Calculated properties

TaNbAsP (Imm2, #44) (biaxial ε∥ = -3%, (001) plane) was studied in LDA, where its electronic density of states near the Fermi level (within about 0.2 eV) equals 0.148 states/eV per atom, its strain energy equals 35.34 meV atom⁻¹ and its mean biaxial stress (tension positive) equals -11.78 GPa.

Within PBEsol, SrLaFeTiO₆ (F4̄3m, #216) is found to have an electronic density of states near the Fermi level (within about 0.2 eV) of 0.391 states/eV per atom, a spin polarization near the Fermi level of -99.99 % and a largest atomic spin magnetic moment of 0.932 μB.

Within LDA, HfNbW2Mo2 (Imm2) is found to have an electronic density of states near the Fermi level (within about 0.2 eV) of 0.582 states/eV per atom.

ordered SnSe₀.₅Te₀.₅ (P4/mmm, #123) (constrained to the Ge₂SeTe lattice) was studied in LDA, where its electronic density of states near the Fermi level (within about 0.2 eV) equals 0.095 states/eV per atom.